Simulation summary

compound; space group; functional; remark; frequency of the q = 0 transverse optical mode [cm-1]
TbMnO3; Pnma; PBE0; the highest polar mode's; 591